Calculated properties

Calculations on Zn2CdMgTe4 [R3m] with DFT (PBEsol) (remark: doubtful) yield an average high-frequency dielectric constant of 8.110 and a static refractive index n(0) averaged over directions of 2.848.

With HISS, we obtain for NbTaK2O6 [Imm2] a calculated lowest direct bandgap of 4.283 eV.